Formula  System  Method  Remark  Number of electrons the electrode gains from the defect, from Bader analysis  Distance from the Al atom to its nearest bonded neighbour, O [Å]  Q_Bader(Al) [e]
Al replacing Zr in the TiN(001) / a-ZrO2 / TiN(001) stack with 5.2 O atoms per nm² in excess  interface #1, 2.5 Å from the electrode's outermost atomic layer, first shell of 1 N and 6 O, 8.6×10¹³/cm²  DFT-r2SCAN  one site in one model  -0.37  1.760  2.58